Computed values

crystal, space group, case, functional, remark, result
fluorinated wurtzite ZnO(10-10) with 11.9 F per nm², -, "surface Zn atom (bonded to 2 F and O, and to Cl of the adsorbate; 1.2 Å below the adsorbate-free surface's top heavy atom) beside reacted ZrCl4 (split into Cl3F2Zr (with F2 from the slab, on O and Zn) and Cl (on Zn)), surface coverage 0.75 nm⁻²", PBEsol ΔSCF on r²SCAN+rVV10 geometries, "its lab check passed, but had no case like this; the surface is metastable, as it has a lower form; its calibration, in a metal, may not carry over; other products may be lower", "Zn 2p3/2 BE (vs. E_vac of the adsorbate-free surface, one-point calibration to experiment) 1028.39 eV"
gaseous Al(C5Me5), -, name: (pentamethylcyclopentadienyl)aluminium, binary-encounter-Bethe (BEB) theory on G0W0 levels//ωB97X-D3(BJ), not checked against measurements, electron-impact ionisation rate coefficient for Maxwellian electrons at kT = 2 eV 2e-15 m³/s; electron-impact ionisation rate coefficient for Maxwellian electrons at kT = 3 eV 1.1e-14 m³/s; electron-impact ionisation rate coefficient for Maxwellian electrons at kT = 5 eV 5.6e-14 m³/s; electron-impact ionisation rate coefficient for Maxwellian electrons at kT = 10 eV 2.4e-13 m³/s
sapphire (Al2O3), -, "substitutional lithium on the aluminum site, net magnetization 2 μB (q = +2), 1 μB (q = +1)", DD-r²SCAN + one-dimensional multiphonon theory with HSE06 coupling, "such values missed their lab check badly, and real capture can be far faster", σp(T = 300 K) for direct multiphonon capture of a hole at a defect of charge +1 5.1e-18 cm²
ZnTe, -, "substitutional nitrogen on the tellurium site, net charge -1 per defect, number density 1 x 10^20/cm^3, scattering by free charge carriers excluded", HSE06 (partly with r²SCAN force constants) + T-matrix and Boltzmann transport, the same calculation in r2SCAN missed its lab check on dopants that give free carriers; the defect's scattering is probably a little low, ⟨τph-def⁻¹⟩ at 0.5 THz 0.12 ns⁻¹; ⟨τph-def⁻¹⟩ at 1 THz 2.9 ns⁻¹; ⟨τph-def⁻¹⟩ at 1.5 THz 28 ns⁻¹; ⟨τph-def⁻¹⟩ at 2 THz 96 ns⁻¹
monoclinic HfO2, #14, "silicon–silicon complex (Si_Hf–Si_Hf), charge -2, atom: Si with 4 O at 1.66 to 1.72 Å, part of the defect", PBEsol ΔSCF on r²SCAN geometries, such values missed their lab check; the frozen core may make Si's shifts 10 to 20% too large, ΔEB(Si 2p) relative to Si_Hf (q = 0) -0.68 eV
the aqueous equilibrium [Hg(SO4)(H2O)5] ⇌ [Hg(SO4)(OH)(H2O)2]⁻ + 2 H2O + H⁺, -, "ligand, in any protonation state: sulfate", PBE0-D3(BJ)/SMD//B3LYP-D4 with 12 explicit outer waters, the same calculation in ωB97M-V/SMD missed its lab check; the method's mean absolute error on like measurements is 2.2 log units, pKa (25 °C) 0.9
a shorted capacitor of wurtzite Al0.67Sc0.33N (0001) between Ti-ended TiN(111) electrodes, -, "8 cation planes thick, ordered alloy with zigzag chains of the rarer cation, rock-salt TiN strained to fit the film, abrupt single-domain model, with 1/3 N removed and 1/3 O added for each outermost cation at its top interface, polarized toward the top interface", r²SCAN+rVV10, not checked against measurements; the electrode is strained by up to 5.6%, top-interface CBO shift from the stoichiometric-interface value -0.99 eV
an O vacancy near the interface of Al2O3 on Si(001), -, "5.3 Å into the amorphous Al2O3 from interface 2, the lower (001) face of Si against Al2O3, at a site bonded to 3 Al", TASK, one site in one model; a metastable level in HSE06; the same calculation in HSE06 missed its lab check, "Et − Ev (+1/0), Si 0.02 eV"
surface reaction CH3CH2CH(a) → CH3CH2C(a) + H(a) on the Si termination of HfSi(210) (unit cell axes b < c < a), -, -, rev-vdW-DF2, this method missed its lab check, "intrinsic activation energy of the surface step, from the adsorbed reactant 1.06 eV"
the second transition state in the aqueous cleavage of the Ge-Ge bond of Ge(GeH3)(OH)2-GeH3 (a cluster model of germanium) by HF, -, "6 further explicit waters, etchant at 1 mol/L, associative path; at this point: Ge-Ge breaks", ωB97M-V/SMD//B3LYP-D4, -, Ge-Ge Wiberg bond order (bond to the leaving group) 0.09; intrinsic atomic orbital (IAO) charge on the Ge center 1.35 e; net atomic charge of the leaving Ge from IAO population analysis -0.39 e
amorphous InGaO_x (In/Ga = 2/1), -, "In atom (bonded to 5 O; 3.68 Å from the defect) at an O vacancy holding one H (charge +1; as H on metal; the missing O was bonded to 2 In and 1 Ga; nearest metals In at 1.9 Å, Ga at 2.0 Å, In at 2.5 Å, In at 3.4 Å and In at 3.4 Å)", LAK on r²SCAN geometries, "such values missed their lab check, which had only other elements; a learned potential made the glass", ¹¹⁵In NMR quadrupolar coupling parameter C_Q -184 MHz
MgO, Fm-3m, "Al on Mg's site next to Ga on Mg's site, charge 0", r2SCAN, such values missed their lab check, "initial-state EB(defective) − EB(pristine) for O 1s, averaged over 2 atoms 1.5 Å from the defect center -0.01 eV; initial-state EB(defective) − EB(pristine) for O 1s, averaged over 2 atoms 2.5 Å from the defect center 0.45 eV; initial-state EB(defective) − EB(pristine) for O 1s, averaged over 2 atoms 2.7 Å from the defect center -0.43 eV; initial-state EB(defective) − EB(pristine) for O 1s, averaged over 2 atoms 3.3 Å from the defect center 0.36 eV; initial-state EB(defective) − EB(pristine) for O 1s, averaged over 2 atoms 3.5 Å from the defect center -0.41 eV"
post-reaction complex for the gas-phase silyl transfer SnCl2 + Si2Cl6 → Sn(SiCl3)Cl + SiCl4, -, spin singlet, PBE0-D3(BJ)//ωB97X-D3(BJ), not checked against measurements, enthalpy relative to the separated reactants at 298 K 7.1 kJ/mol
[Sr(C4H5O6)(H2O)7]+ (solvent: water), -, "dodecahedral, singlet, ligand bound by 1 carboxyl O, protonated at alcohol O ×2 and carboxyl O; ligand, in any protonation state: L-tartrate", ωB97M-V/SMD//B3LYP-D4 with 12 explicit outer waters, -, total charge on the outer waters from IAO population analysis 0.20 e
solution-phase equilibrium [TeO(H3SiO4)(OH)4]⁻ ⇄ [TeO2(H3SiO4)(OH)3]²⁻ + H⁺ (solvent: water), -, "ligand, in any protonation state: silicate", PBE0-D3(BJ)/SMD//B3LYP-D4 with 12 explicit outer waters, the same calculation in ωB97M-V/SMD missed its lab check; the method's mean absolute error on like measurements is 2.2 log units, pKa (25 °C) 4.0
one S atom on free-standing pristine graphene, -, -, rev-vdW-DF2 on r²SCAN+rVV10 geometries, "r2SCAN+rVV10 missed the one such barrier measured; bonds of the sheet break open; partly strain, at r2SCAN+rVV10's lattice constant", saddle-point energy for passage through the sheet relative to the isolated atom 8.36 eV